According to DFT-r2SCAN, tetragonal NaEuO2 in I41/amd has a net magnetization of 1.50 μB per atom.
According to DFT-r2SCAN, Al2AsTe in P63/mmc has a net magnetization of 0.00 μB per atom.
At the r2SCAN+rVV10 level, K3Na2Se4I in P63/mmc shows a net magnetization of 0.00 μB per atom.
At the r2SCAN+U+rVV10 level, monoclinic KCo2O3 in Cc shows a net magnetization of 0.17 μB per atom.
At the DFT-HSE06 level, orthorhombic NaLiP2O6 in C222 shows a net magnetization of 0.00 μB per atom.
According to DFT-r2SCAN, orthorhombic Ra2ScNbO6 in Pma2 has a net magnetization of 0.00 μB per atom.
According to DFT-r2SCAN, orthorhombic BaCu2O2 in Cmcm has a net magnetization of 0.00 μB per atom.
According to DFT-PBE, tetragonal LaRhGe in P4/nmm has a net magnetization of 0.00 μB per atom.
At the r2SCAN+rVV10 level, ZrSnTe in P4/nmm shows a net magnetization of 0.00 μB per atom.
According to r2SCANh, monoclinic Li3TlO2 in C2 has a net magnetization of 0.00 μB per atom.
According to DFT-r2SCAN, orthorhombic ErPdB4 in Imma (remark: 4f moments left out) has a net magnetization of 0.00 μB per atom.
At the DFT-r2SCAN level, tetragonal ZrHgGeTe in P4/nmm shows a net magnetization of 0.00 μB per atom.
According to DFT-r2SCAN, orthorhombic CaPtGe in Pnma has a net magnetization of 0.00 μB per atom.
According to DFT-PBE, hexagonal Cs3K4AsTe2 in P63/mmc has a net magnetization of 0.00 μB per atom.
According to DFT-r2SCAN, orthorhombic Mg2NiH4 in Imm2 has a net magnetization of 0.00 μB per atom.
At the DFT-PBE level, hexagonal BeB2 in P6/mmm shows a net magnetization of 0.00 μB per atom.